According to PET-OMat-S (machine-learned potential), orthorhombic ZnGeN2 has a total energy with respect to the P21/c structure of -69.98 meV per atom.

According to LDA, ZrO2 (Pca21) (remark: doubtful: it includes the strain energy of another functional's geometry) has a total energy with respect to the P21/c structure of 12.12 meV per atom.

At the SevenNet-l3i5 (machine-learned potential) level, rutile HfO2 shows a total energy with respect to the P21/c structure of 21.41 meV per atom.

According to PBE+D3(BJ), ZrS2 (I4_1/amd) has a total energy with respect to the P21/c structure of 102.0 meV per atom.